First-principles data

With rigid-ion Morse (force field), we obtain for Ca6ZnCoTi2O12 [R32] a G_H of 57.44 GPa, an E_Hill of 147.7 GPa, an elastic constant C11 of 183.6 GPa, an elastic constant C12 of 93.37 GPa, an elastic constant C13 of 50.72 GPa and an elastic constant C33 of 279.7 GPa.